Computed values

rev-vdW-DF2 run on wurtzite indium(III) antimonide in P6₃mc, (112̄0) face, film thickness 6.9 Å finished: CBM depth below vacuum = 4.4 eV; vs measured: InSb (F-43m): electron affinity 4.59 eV (300 K)
DFT (PBE) run on TiNiSi in P4/nmm, (100) face, film thickness 5.4 Å finished: surface energy γ = 2.3 J m-2
LDA+U run on CuAlAsBr in I2₁2₁2₁, Pb-for-Al substitution, -1.6% biaxial strain in the (001) plane (indexed on the ordered cell), 12.5% Pb doping (remark: doubtful) finished: total spin moment per cell = 0.168 Bohr magnetons, largest local spin magnetic moment μ_spin = 0.042 Bohr magnetons
DFT (PBEsol) run on Ga₂CS in R3m finished: bulk elastic modulus = 97 GPa
HSE06 hybrid DFT run on In2SeS in P-3m1, sheet, 2 layers finished: VBM depth below vacuum = 6.4 eV
PBEsol+D3(BJ) run on PbSb2O6-type CaSb2O6 in P-31m, (11-20) surface, 10.6 Å film finished: computed min. direct gap = 1.920 eV
EAM (force field) run on Fe3Ni2 in C2/m, (100) surface, 11.3 Å film finished: surface energy γ = 1.9 J m-2
MACE-MPA-0 (machine-learned potential) run on lutetium scandium oxide in P3m1, (112̄0) face, film thickness 3.4 Å finished: surface energy γ = 1.2 J m-2
PBE+D3(BJ) run on ordered GaTe₀.₅S₀.₅, ultrathin sheet (remark: doubtful) finished: CBM depth below vacuum = 4.4 eV
DFT (PBE) run on PdPb₂Sn₂ in P2/c finished: V/N = 27 Å³/atom
HSE06 hybrid DFT run on ordered Mg₀.₅Zn₀.₅Te in R3m finished: computed bandgap energy = 2.3 eV
DFT (PBEsol) run on Ba4Ta2O9 in P63/m, Ti substituting for Ta, 1 in 4 (remark: doubtful) finished: total spin moment per cell = 1 Bohr magnetons